{"compound": "tin sesquioxide", "space_group": "C2/m, monoclinic", "system": "two-dimensional structure, 2-layer stack", "method": "HSE06+D3(BJ)", "ionization potential [eV]": 5.68}